Simulation summary

Crystal & Symmetry & System & Theory & ΔE_sub [eV] \\
\hline
UCu2Ge2 & I4/mmm & Hf substituting for U, 1 in 5 & GGA-PBEsol & -0.3 \\